Calculated properties

Crystal & Symmetry & Functional & Debye characteristic temperature from elastic data [K] \\
\hline
Nb2Al & I4/mmm & r²SCAN & 346.8 \\